{"formula": "gaseous MoO2S", "case": "name: dioxosulfidomolybdenum", "xc": "ωB97M-V without VV10//ωB97X-D3(BJ)", "remark": "not checked against measurements", "mean static electronic polarizability volume α′ [Å^3]": 9.69}
{"formula": "cubic ruthenium (Ru)", "sg": "Fm3̄m, #225", "case": "in tension along [111], other stresses relaxed", "xc": "DFT-PBEsol", "remark": "not checked against measurements; in r2SCAN an instability sets in before the peak", "engineering strain corresponding to the ideal tensile strength [%]": 20}
{"formula": "cubic ordered InAs₀.₂₅P₀.₇₅", "sg": "P4̄3m, #215", "case": "boron substitutional on phosphorus, an ordered alloy, with the pure elements as reservoirs", "xc": "DFT-HSE06", "remark": "not converged with the cell's size; not checked against measurements", "energy of formation for net charge 0 with the electron chemical potential at the VBM [eV]": 4.07}
{"formula": "hydroxylated monoclinic HfO2(-111), with 2.3 terminal OH and 2.3 bridging OH per nm²", "case": "C atom (bonded to 2 H and 2 C; one of 2 alike) of intact adsorbed butanal, coverage 0.76 per nm²", "xc": "r2SCAN on r2SCAN+rVV10 geometries", "remark": "a bond of the surface opens", "ground-state q_Bader(C) [e]": 0.04, "C Bader charge (core-hole state, incl. hole charge) [e]": -1.09, "screening electrons gained by the adsorbate with the core hole (Bader count, which overstates charge transfer)": 0.16, "initial-state C 1s CLS range over like atoms (max − min) [eV]": 0.16}
{"formula": "diamond-cubic germanium", "sg": "Fd3̄m, #227", "case": "selenium on a lattice site, charge +1, 1 unpaired electron, no free-carrier scattering, 1e20 defects/cm³", "xc": "HSE06 (partly with r2SCAN force constants) + T-matrix and Boltzmann transport", "remark": "the same calculation in r2SCAN missed its lab check on dopants that give free carriers; leaves out scattering by the defect's spin or reorientation; from a small supercell, whose images affect the defect strongly", "lattice thermal conductivity (T = 300 K, boundary mean free path Λb = 20 nm) [W/(m K)]": 7.08, "lattice thermal conductivity (T = 300 K, boundary mean free path Λb = 100 nm) [W/(m K)]": 13.4, "lattice thermal conductivity (T = 300 K, boundary mean free path Λb = 1000 nm) [W/(m K)]": 21.7}
{"formula": "cubic platinum (Pt)", "sg": "Fm3̄m, #225", "case": "free-standing 1.76 nm thick (100) film, 9 atomic layers, 300 K, current along [011]", "xc": "r2SCAN on rescaled PBEsol geometries", "remark": "not checked against measurements", "width-normalised ballistic conductance for a chemical potential shift of -0.2 eV [G₀/nm]": 38.9, "width-normalised ballistic conductance for a chemical potential shift of -0.1 eV [G₀/nm]": 38.2, "width-normalised ballistic conductance for a chemical potential shift of +0.1 eV [G₀/nm]": 32.1, "width-normalised ballistic conductance for a chemical potential shift of +0.2 eV [G₀/nm]": 30.1}
{"formula": "hexagonal gallium nitride (GaN)", "sg": "P6₃mc, #186", "case": "S on N's site at the prismatic stacking fault on (11-20), with a shift of 1/2[1-101], charge +1", "xc": "PBEsol on r2SCAN geometries", "remark": "not checked against measurements", "segregation energy at the site closest to the fault plane (negative = bound) [eV]": -0.322}
{"formula": "SiOₓ (amorphous, x = 1.75, cell formula Si₄₀O₇₀)", "case": "reaction Si-O + H2O → Si-OH + H-O of one molecule with one Si-O bond, at one 1.62 Å bond picked as typical, with the attacked Si bonded to 4 O, and the leaving O to 2 Si at an angle of 127° to the bond", "xc": "PBE0-D3(BJ) on r2SCAN+rVV10 geometries", "remark": "the same calculation in r2SCAN+rVV10 missed its lab check on reaction energies; the glass is a bond-switching model", "energy change on reaction, starting from the free gas and the gas-free glass (negative when favoured) [eV]": 0.66}